{"compound": "B4N3P", "space_group": "Cm", "method": "r2SCAN", "calculated E_g^dir [eV]": 1.254}
{"compound": "orthorhombic Ca4TeSeF4", "space_group": "Cmmm, #65", "system": "+2% biaxial strain in the (001) plane", "method": "PET-OMAD-S (machine-learned potential)", "lowest zone-center optical phonon frequency (negative if imaginary) [1/cm]": -67.59}
{"compound": "rhombohedral K2BaMo2O8", "space_group": "R-3m, #166", "system": "-2% uniaxial strain along [1-100]", "method": "r2SCAN", "remark": "without LO-TO splitting", "top zone-centre optical mode [1/cm]": 921}
{"compound": "tetragonal MgYNS", "space_group": "P4/mmm, #123", "method": "LAK", "cell volume per atom [A^3/atom]": 16.7}